Formula & Symmetry & Case & Method & Calculated minimum direct band gap [eV] & lab value \\
\hline
6H-silicon carbide & P63mc & - & PBE0 & 4.914 & SiC (cubic, F-43m): smallest direct gap 6.0 eV (300 K) \\
rutile-type calcium bromide & - & at a pressure of 3 GPa & HSE06@PBE & 5.906 & - \\